Crystal & Symmetry & Case & Theory & Theoretical band gap Eg in the photovoltaic cell [eV] \\
\hline
SrMgAsF & P4/nmm & light: 450, lifetime: 1, gap: HSE06, bands: semilocal & HSE06, with r2SCAN's spin-orbit correction & 2.07 \\